lanthana [C2/m], N at the O position (4-fold site), 1-in-24 doping, with -2.4% equibiaxial strain parallel to (10$\bar{1}$0) / HSE06 / calculated maximum gap around the Fermi energy: 2.596 eV / calculated energy separation between the highest filled and lowest empty states: 2.082 eV / total spin moment per cell: 1 μ_B / maximum local spin moment: 0.685 μ_B [measured: undoped La2O3 (P-3m1): band gap = 6.0 eV]